the gas-phase dissociative ionization e⁻ + NbF5(CO) → NbF4(CO) + F⁺ + 2 e⁻ / PBE0-D3(BJ)//ωB97X-D3(BJ) (remark: not checked against measurements) / 0 K thermochemical threshold energy 22.47 eV
the gas-phase ion-pair formation e⁻ + InMe2(NMe2) → InMe2⁺ + NMe2⁻ + e⁻ / ωB97M-V//ωB97X-D3(BJ) (remark: not checked against measurements) / 0 K thermochemical threshold energy 8.04 eV
Cu(NH2)⁻ formation by electron attachment to gas-phase CuF(NH2) with loss of a neutral fluorine atom / CCSD(T)//ωB97X-D3(BJ) (remark: not checked against measurements) / 0 K thermochemical threshold energy 3.47 eV
gas-phase dissociative electron attachment e⁻ + GeMe2Cl2 → GeMe2Cl⁻ + Cl / PBE0-D3(BJ)//ωB97X-D3(BJ) (remark: not checked against measurements) / 0 K thermochemical threshold energy 2.32 eV